Computed values

cubic In2O3, Al_In–N_O pair, charge +2, spin 1/2, on the In site with 6 O at a mean 2.19 Å, about C1 symmetry, nucleus: In with 5 O at 2.16 to 2.19 Å and 1 N at 2.53 Å, 2.53 Å from the atom with the most spin
functional: DD-PBE0 on HSE06 geometries
¹¹⁵In nuclear quadrupole coupling constant: 156 MHz
Voronoi spin population of the atom: -0.003 electrons